Calculated properties

Formula  Symmetry  System  Method  Remark  Result
cubic Cu  No. 225  Ca_Cu at the (111) CTB  RPBE on r2SCAN geometries  not checked against measurements  segregation energy (on the site nearest the fault plane, negative if bound) -0.037 eV
silicon substituted for hafnium at the head-to-tail 90° domain wall on the (011) plane of HfO2 (space group Pca2_1)  -  a twin that exchanges b and c, by the operation (a,c,b), charge 0, defect at (0, 0, 0) of the non-polar parent's cell, one defect per 74 Å² of wall  r2SCAN on r2SCAN+rVV10 geometries  not checked against measurements; the wall slides freely from some places  binding energy to the wall (positive if they attract) 0.572 eV
fluorine incorporated in place of oxygen in an amorphous InGaZnO4 network quenched at 3 kelvin per picosecond  -  at an O site originally bonded to Ga at 1.82 Å, Zn at 1.91 Å, In at 2.07 Å, Fermi level at the conduction band minimum, against ½F2 and ½O2  r2SCAN  a learned potential made the glass; not checked against measurements; one site in one model; the ion has left its site, so it's more like an interstitial near a neutral vacancy; includes a lasting rearrangement of the glass  formation energy (charge -1) 0.90 eV
surface-bound SiF2N(CH3)2 on silicon-terminated CoSi2(111)  -  -  r2SCAN+rVV10//rev-vdW-DF2  the same calculation in rev-vdW-DF2 missed its lab check  formation energy (against CH4(g), NH3(g), SiH4(g), HF(g) and H2(g)) -2.96 eV
neutral Tc atom interacting with a second neutral Tc atom in vacuum  -  lowest electronic state found, relative to the separate atoms  scalar-relativistic ωB97M-V  not checked against measurements  interaction energy (0.3 Å apart) 10919.8 eV; interaction energy (0.35 Å apart) 7470.9 eV; interaction energy (0.4 Å apart) 5238.3 eV; interaction energy (0.45 Å apart) 3678.9 eV; interaction energy (0.5 Å apart) 2666.7 eV; interaction energy (0.6 Å apart) 1511.5 eV
Si3Ge (P-4m2) doped with indium to 7.5×10²⁰ cm⁻³ (2.08% of the silicon sites)  -  ordered alloy, periodic array of neutral dopants, site beside 2 Si and 2 Ge, at the undoped r2SCAN lattice, site symmetry mm2, no spin-orbit coupling  HSE06 on r2SCAN geometries  not checked against measurements; another form is close in energy, and other methods may prefer it  Fermi level below the valence band edge (undoped host with as many holes in rigid bands) 0.277 eV; density of states at the Fermi level (undoped host with as many holes in rigid bands) 4.4e+21 per eV per cm³
surface reaction HCOO_ads → HCO_ads + O_ads on single-crystal Mo(110)  -  -  rev-vdW-DF2  not checked against measurements  reaction energy (each species adsorbed separately) -1.48 eV
V_O near the a-Al2O3/a-InGa3Zn2O8 interface  -  1.2 Å into the amorphous Al2O3 from interface 1, total charge 0, reaction: the O vacancy + H2 → 2 H on its cations  RPBE  one path at one site in one model; the products have a lower arrangement; not checked against measurements  reverse barrier 0.67 eV; reaction energy (final less initial state) -0.08 eV